PBEsol gives La2NiBi (space group Pnma) a net magnetic moment of 0.0 μB/atom.
DD-r2SCANH gives Li2CaMgAl2N4 (space group P2_1/c) a calculated band gap of 4.8 eV.